First-principles data

r2SCAN predicts that a Ga atom (bonded to 4 O; 3.01 Å from the defect) at interstitial H (charge -1; as H on metal; nearest metals Zn at 1.7 Å, Zn at 1.8 Å, Ga at 3.0 Å, Ga at 3.0 Å and Zn at 3.2 Å) in InGaZnO4 in the amorphous state (remark: such values missed their lab check; a learned potential made the glass; usually not the lowest form at this charge) has a ⁷¹Ga NMR quadrupolar coupling parameter C_Q of -22.9 MHz and an asymmetry ηQ of the quadrupole coupling tensor of 0.78. LAK on r2SCAN geometries gives a Ga atom (bonded to 4 O and 1 H; to 4 O without the defect; 1.65 Å from the defect) at interstitial H (charge -1; as H on metal; nearest metals Ga at 1.6 Å, Ga at 1.7 Å, Ga at 2.5 Å, Ga at 2.6 Å and Ga at 3.2 Å) in amorphous Ga2O3 (remark: such values missed their lab check; a learned potential made the glass; usually not the lowest form at this charge) a ⁷¹Ga NMR quadrupolar coupling parameter C_Q of -16.4 MHz. HSE06 on r2SCAN geometries predicts that a Ga atom (with a share of the trapped electrons; neighbours O at 1.91, 1.92 and 1.93 Å; nearest metal Ga at 2.46 Å; 1.52 Å from the defect) at an O vacancy (charge 0; the missing O was bonded to 3 Ga; nearest metals Ga at 1.5 Å, Ga at 1.6 Å, Ga at 2.2 Å, Ga at 3.5 Å and Ga at 3.9 Å) in non-crystalline In-Ga oxide of metal composition In:Ga = 1:5 (remark: such values missed their lab check; a learned potential made the glass; the sign means little, as η is near 1) has a ⁷¹Ga NMR quadrupolar coupling parameter C_Q of -25.2 MHz and an asymmetry ηQ of the quadrupole coupling tensor of 0.95. HSE06 on r2SCAN geometries gives a Ga atom (bonded to 4 O; 3.54 Å from the defect) at an O vacancy holding two H (charge 0; as two H on metals; the missing O was bonded to 1 Ga and 3 Zn; nearest metals Zn at 2.0 Å, Zn at 2.1 Å, Ga at 2.6 Å, Zn at 2.8 Å and Zn at 3.3 Å) in In-Ga-Zn oxide (amorphous, 1:3:6 metal atomic ratio) (remark: such values missed their lab check; a learned potential made the glass) a ⁷¹Ga NMR quadrupolar coupling parameter C_Q of 16.3 MHz. HSE06 on r2SCAN geometries predicts that a Ga atom (bonded to 4 O; 2.90 Å from the defect) at interstitial H (charge -1; as H on metal; nearest metals In at 1.8 Å, Zn at 2.0 Å, In at 2.8 Å, Ga at 2.9 Å and Zn at 3.2 Å) in In-Ga-Zn oxide (amorphous, 1:3:2 metal atomic ratio) (remark: such values missed their lab check; a learned potential made the glass; usually not the lowest form at this charge) has a ⁷¹Ga NMR quadrupolar coupling parameter C_Q of 12.8 MHz. HSE06 on r2SCAN geometries predicts that a Ga atom (bonded to 5 O at 1.88 to 2.12 Å) in amorphous In-Ga-Zn oxide (In:Ga:Zn = 2:1:1) (defect-free, quenched sample 1) (remark: such values missed their lab check; a learned potential made the glass) has a ⁷¹Ga NMR quadrupolar coupling parameter C_Q of -27.6 MHz.